formula, system, theory, integrated spin density summed over all In sites [electrons], integrated spin density summed over all Mg sites [electrons], integrated spin density summed over all N sites [electrons], integrated spin density summed over all O sites [electrons]
cubic In2O3, "magnesium incorporated on the indium sublattice paired with nitrogen incorporated on the oxygen sublattice, q = +1, S = 1/2, 6-fold coordinated In site with a mean O–In distance of 2.19 Å, approximate C1 symmetry", r2SCAN on HSE06 geometries, 0.00, 0.01, 0.67, 0.32